Calculated properties

crystal & symmetry & system & method & result \\
\hline
CeOS & P3m1, No. 156 & - & DFT (PBEsol) & lattice constant a 3.853 angstrom; cell length c 13.50 angstrom \\
Mo4S3Te5 & Pm & - & rev-vdW-DF2 & lattice constant a 5.854 angstrom; cell parameter along the b axis 3.394 angstrom; cell length c 13.75 angstrom \\
K$_{2}$PtSi$_{2}$ & P-3m1, No. 164 & - & r2SCAN meta-GGA & lattice constant a 5.702 angstrom; cell length c 6.607 angstrom; density 2.941 g/cm3; mean NN distance 2.647 angstrom; minimum interatomic distance 2.093 angstrom \\
Ga$_{4}$Al$_{3}$As$_{7}$ & R3m, No. 160 & point defect Sn$_\text{Al}$ (site 2 of 3), 1 of 9 replaced & r2SCAN meta-GGA & lattice constant a 4.038 angstrom; cell length c 68.99 angstrom; mean distance between the dopant and its 4 nearest neighbours 2.662 angstrom; volume change per atom 1.727 % \\